Simulation summary

Calculations on trigonal ordered PtSe1.2Te0.8 [P3m1] (+2.25% uniaxial deformation along [11-20]) with HSE06+D3(BJ) yield a volume per atom of 20.6 Å³/atom.

Calculations on cubic NbCu5 [F-43m] (constrained to the ZrCu5 lattice) with PBEsol (remark: doubtful) yield an electron-phonon coupling constant λ of 0.316 and an electron mean free path at room temperature of 3.897 nm.

With PBEsol, we obtain for tetragonal HfTi2Mg [P4/mmm] a volume per atom of 18.5 Å³/atom.

Calculations on tetragonal Cs4BaSr3Bi4 [I-42m] with HSE06 yield a wavenumber of the lowest-lying optical phonon at the Brillouin zone centre (negative if imaginary) of 23.95 cm⁻¹.